DFT results

Within PET-MAD (a learned potential), Si hopping along Si²⁺-O-Si⁴⁺ at a Si(111)/SiO2 interface, model A (across 5: Si-O-Si 130°) at +5.0% strain is found to have a formation energy relative to the atom in crystalline Si of 2.47 eV and an energy change in the hop of 0.531 eV.